When a neutral indium interstitial in ordered InP0.5As0.375Sb0.125 (P3m1) (48 atoms per supercell) is calculated with HSE06, the calculated energy gap between occupied and unoccupied states is 0.000 eV. When a film with its surfaces parallel to the (100) planes of BaPdGe3 (barium palladium germanide) (with a thickness of about 9 Å) is calculated with HSEsol, the work function Φ is 3.84 eV. We ran LDA on the (101) intermetallic La5Ag4Al surface (P4/mmm) (d_slab = 11.0 Å) and found that its DOS within ~0.2 eV of E_F is 1.087 states/eV per atom. We ran HSE06 on the (100) intermetallic Mg3Pt7 surface (C2/m) (d_slab = 6.9 Å) (remark: doubtful: it includes the strain energy of another functional's geometry) and found that its specific surface energy is 1.52 J/m2. When the (001) face of coldwellite (Pd3Ag2S) (d_slab = 3.6 Å) is calculated with PBEsol, the DOS within ~0.2 eV of E_F is 0.474 states/eV per atom. We ran PBEsol on the (110) face of MnFeAs (manganese iron arsenide) (F-43m) (d_slab = 7.7 Å) (remark: doubtful) and found that its work function Φ is 4.55 eV. We ran r²SCAN on the (11-20) α-Ga2O3 surface (R-3c) (d_slab = 10.0 Å) and found that its electron affinity is 5.22 eV. Experimentally, Ga2O3 (C2/m) has an electron affinity of 4 eV. When a neutral Ga vacancy (site 1 of 2) in Zn2Ga3Al6 (R-3m) (44-atom cell, from the pure elements) is calculated with vdW-DF2 (remark: doubtful: it includes the strain energy of another functional's geometry), the ΔE_f is -0.86 eV. We ran r²SCAN on substitutional lithium on the zinc site (site 2 of 2) in MgZn2O3 (magnesium zinc oxide) (P21/m) (1 of 8 replaced) and found that its cell spin magnetic moment is 0.989 μB and its maximum atom-resolved spin moment is 0.106 μB. When the (100) intermetallic Au2Ag3 surface (Fdd2) (d_slab = 9.7 Å) is calculated with PBEsol (remark: doubtful: the cells may differ in a second way, such as a distortion that only some of them made, so their differences needn't come from the stated change), the specific surface energy is 0.84 J/m2. When the (11-20) face of KIrS2 (potassium iridium sulfide) (P-3m1) (d_slab = 14.7 Å) is calculated with MS-PBEl, the ionization potential (IP) is 3.18 eV. When Ba2GaSe (barium gallium selenide) (Cmcm) is calculated with SG4, the DOS within ~0.2 eV of E_F is 0.753 states/eV per atom. We ran HSE06 on Au2GeBi2 (P-1) (remark: doubtful: it includes the strain energy of another functional's geometry) and found that its ΔH_f is 0.08 eV atom⁻¹. When a neutral silver-site vacancy in Rb2AgAsS4 (P-1) (32 atoms per supercell) is calculated with r²SCAN, the calculated largest energy gap near the Fermi level is 1.977 eV and the calculated energy gap between occupied and unoccupied states is 0.000 eV. We ran HSE06 on a neutral selenium-site vacancy (next to 3 In and 3 Sb) in a sheet of InSbSe3 (20 atoms per supercell) and found that its electron affinity is 4.49 eV. We ran HSE12s on the (001) intermetallic BaMgAg surface (Pnma) (d_slab = 13.5 Å) (remark: doubtful: it includes the strain energy of another functional's geometry) and found that its specific surface energy is 0.51 J/m2.